First-principles data

HSEsol gives the (1 0 0) face of NiPd2 in I4/mmm (4.1 Å thick) a calculated electronic band gap of 0.00 eV.
PBEsol gives NiFeNb3 in Fmmm a calculated electronic band gap of 0.00 eV.
HSE06 predicts that a (0001)-oriented slab of Zn6CuZr2 (thickness ≈ 11 Å, indices referred to the ordered cell, Mg substituted for the outermost Zn) has a calculated electronic band gap of 0.00 eV.
rev-vdW-DF2 gives the (11-20) face of AuSr2N in R-3m (3.8 Å thick) a calculated electronic band gap of 0.67 eV.